Ca2V3O8 in C2/m; rMS-RPBEl (remark: doubtful: it includes the strain energy of another functional's geometry); formation energy per atom: -2.54 eV per atom
AlBN2 in Pc, #7; BLYP (remark: doubtful: it includes the strain energy of another functional's geometry); formation energy per atom: -1.20 eV per atom
Ir3PtAl4 in P4/mmm, #123; MS-PBEl (remark: doubtful: it includes the strain energy of another functional's geometry); formation energy per atom: -1.00 eV per atom
Rb6Na2Au4BiSb3 in Cm, #8; hybrid DFT (HSE06); formation energy per atom: -0.48 eV per atom
NiAl2Ru2 in P4/m, #83; optB88-vdW (remark: doubtful: it includes the strain energy of another functional's geometry); formation energy per atom: -0.47 eV per atom
Na2PtTe2 in Cmc21, #36; DFT (r2SCAN); formation energy per atom: -0.82 eV per atom
Rh2ZnIn2 in P4/mbm, #127; DFT (r2SCAN); formation energy per atom: -0.44 eV per atom
YSc5P6 in C2/m, #12; DFT-PBEsol; formation energy per atom: -1.56 eV per atom
LiTiTe2 in P-3m1, #164; DFT-PBEsol; formation energy per atom: -0.85 eV per atom
MoCo3Si5 in P3m1; hybrid DFT (HSE06) (remark: doubtful: it includes the strain energy of another functional's geometry); formation energy per atom: -0.25 eV per atom
MgCdHgTe3 in Cm, #8; MACE-MPA-0 (machine-learned potential); formation energy per atom: -0.52 eV per atom
ordered In0.6Ga0.4P0.8Sb0.2 in R3m, #160; r2SCAN+SOC; formation energy per atom: -0.31 eV per atom
V5Pd in C2/m; hybrid DFT (HSE06) (remark: doubtful: it includes the strain energy of another functional's geometry); formation energy per atom: -0.17 eV per atom
ordered LaGa0.5Al2.5 in Amm2, #38; hybrid DFT (HSE06) (remark: doubtful: it includes the strain energy of another functional's geometry); formation energy per atom: -0.55 eV per atom
Ga2Se5 in C2/m, #12, 2D form, 1 layer; r2SCAN+D3(BJ); formation energy per atom: -0.39 eV per atom
CaPtZn3 in Cmcm, #63; hybrid DFT (HSE06) (remark: doubtful: it includes the strain energy of another functional's geometry); formation energy per atom: -0.49 eV per atom